At the DFT (r2SCAN) level, Cd4ZnS5 (space group R3m) shows a pressure derivative of the band gap of 33.9 meV/GPa, a calculated slope of E_g versus the natural logarithm of volume of -2.12 eV, a calculated V(∂E_g^dir/∂V) of -2.12 eV and a bulk modulus (K) of 62.6 GPa. At the r2SCAN+rVV10 level, C11H13CuNO6 (space group P21) shows a pressure derivative of the band gap of 12.4 meV/GPa, a calculated slope of E_g versus the natural logarithm of volume of -0.24 eV, a calculated V(∂E_g^dir/∂V) of 0.27 eV and a bulk modulus (K) of 19.2 GPa. According to r2SCAN+rVV10, C12H6CdF2N2O4 (space group C2/c) has a pressure derivative of the band gap of -49.0 meV/GPa, a calculated slope of E_g versus the natural logarithm of volume of 0.93 eV, a calculated V(∂E_g^dir/∂V) of 0.57 eV and a bulk modulus (K) of 19.0 GPa. At the r2SCAN+rVV10 level, C16H8Ag2F6N2O4 (space group C2/c) shows a pressure derivative of the band gap of -136 meV/GPa, a calculated slope of E_g versus the natural logarithm of volume of 2.29 eV, a calculated V(∂E_g^dir/∂V) of 2.29 eV and a bulk modulus (K) of 16.9 GPa. At the r2SCAN+rVV10 level, C6H14N4S2 (space group P-1) shows a pressure derivative of the band gap of -34.7 meV/GPa, a calculated slope of E_g versus the natural logarithm of volume of 0.41 eV, a calculated V(∂E_g^dir/∂V) of 0.49 eV and a bulk modulus (K) of 11.7 GPa. At the r2SCAN+rVV10 level, C17H14CuN3S (space group P-1) shows a pressure derivative of the band gap of -49.4 meV/GPa, a calculated slope of E_g versus the natural logarithm of volume of 0.64 eV, a calculated V(∂E_g^dir/∂V) of 0.64 eV and a bulk modulus (K) of 13.0 GPa. At the DFT (r2SCAN) level, Hg2Sb2O7 (space group Fd-3m) shows a pressure derivative of the band gap of 31.8 meV/GPa, a calculated slope of E_g versus the natural logarithm of volume of -5.65 eV, a calculated V(∂E_g^dir/∂V) of -5.29 eV and a bulk modulus (K) of 178 GPa. At the r2SCAN+rVV10 level, C30H20Cd3N14S12 (space group P-1) shows a pressure derivative of the band gap of 37.1 meV/GPa, a calculated slope of E_g versus the natural logarithm of volume of -0.50 eV, a calculated V(∂E_g^dir/∂V) of -0.52 eV and a bulk modulus (K) of 13.5 GPa. According to r2SCAN+rVV10, Sr6S5 (space group C2/m) has a pressure derivative of the band gap of -35.3 meV/GPa, a calculated slope of E_g versus the natural logarithm of volume of 1.58 eV, a calculated V(∂E_g^dir/∂V) of 1.72 eV and a bulk modulus (K) of 44.9 GPa. At the DFT (r2SCAN) level, PtCaBaO3 (space group C2/m) shows a pressure derivative of the band gap of 8.5 meV/GPa, a calculated slope of E_g versus the natural logarithm of volume of -0.88 eV, a calculated V(∂E_g^dir/∂V) of 0.81 eV and a bulk modulus (K) of 104 GPa. At the DFT (r2SCAN) level, NbTaO5 (space group Pnma) shows a pressure derivative of the band gap of 46.4 meV/GPa, a calculated slope of E_g versus the natural logarithm of volume of -5.11 eV, a calculated V(∂E_g^dir/∂V) of -4.75 eV and a bulk modulus (K) of 110 GPa. At the DFT (r2SCAN) level, Al2SnB2O6F2 (space group I41/amd) shows a pressure derivative of the band gap of -78.0 meV/GPa, a calculated slope of E_g versus the natural logarithm of volume of 5.32 eV, a calculated V(∂E_g^dir/∂V) of 5.10 eV and a bulk modulus (K) of 68.2 GPa.